pyrite-type GeN2 (space group Pa-3), F incorporated on the N sublattice (F_N), 3.12% F-doped
functional: r2SCAN
calculated largest energy gap near the Fermi level: 2.526 eV
calculated energy separation between the highest filled and lowest empty states: 2.526 eV

Zr4GaSnN2 (space group P-6m2), neutral Ga-on-Zr antisite (Ga_Zr) (site 1 of 2), 32-atom supercell, elemental reference states
functional: optB88-vdW
remark: doubtful: it includes the strain energy of another functional's geometry
formation energy E_f: 3.45 eV

Sc2SbS (space group R3m), (11-20)-oriented surface, 3.7 Å slab
functional: HSE06
calculated energy band gap: 0.00 eV

Ni2AgCu5 (space group Pmm2), (110) surface, 8.3 Å film
functional: EAM (force field)
surface formation energy: 1.38 J/m²

MgAu5Ag2 (space group C2/m), neutral Ag-on-Mg antisite (Ag_Mg), 32-atom host supercell
functional: LDA
mean density of states in a window of roughly ±0.4 eV centred on EF: 0.292 states/eV per atom

Rb2Co2NiS4 (space group Fmmm), neutral Ni-on-Co antisite (Ni_Co), 36-atom host supercell
functional: PBEsol
net μ_spin per cell: 7 μ_B
maximum site-projected spin moment: 0.902 μ_B

YRhZn4 (space group F-43m)
functional: SOGGA
bulk modulus B: 128 GPa

V5MnRu6 (space group Cmmm), (010) surface, 18.9 Å film
functional: PBEsol
remark: not the ground state
average nearest-neighbor distance: 2.514 Å
film thickness (nucleus to nucleus): 16.98 Å
shortest nearest-neighbor distance: 2.404 Å

C15 PuIr2, Hf incorporated on the Pu sublattice (Hf_Pu), on 1 of 8 sublattice sites
functional: r2SCAN
remark: doubtful: it includes the strain energy of another functional's geometry
substitution energy: 0.00 eV

AuAg2Sn4 (space group C2/m), (001) surface, 11.0 Å film
functional: r2SCAN
E_vac − EF: 4.13 eV

LuRhSn (space group P31m)
functional: BEEF-vdW
mean density of states in a window of roughly ±0.4 eV centred on EF: 0.556 states/eV per atom

CaHSBr (space group P6_3mc), Cl incorporated on the Br sublattice (Cl_Br), on 1 of 18 sublattice sites
functional: HSE06
lattice parameter a: 4.348 Å
c-axis length: 13.14 Å
mean dopant–neighbour distance over the 6 closest atoms: 3.231 Å
relative change in volume per atom: -0.120 %

TiAl3N4 (space group I4/mmm), (100) surface, 6.2 Å film
functional: HSE06
mean density of states in a window of roughly ±0.2 eV centred on EF: 0.220 states/eV per atom

SrRh2SiGe (space group P4/nmm)
functional: PBEsol
formation energy from the elements: -0.81 eV per atom

Pb2SnS3 (space group Pmmn), (001)-oriented surface, 11.8 Å slab
functional: PET-MAD-S 1.6 (machine-learned potential)
surface formation energy: 0.13 J/m²

iridium monoboride (space group Cmcm)
functional: r2SCAN+SOC
volume: 11.5 Å^3/atom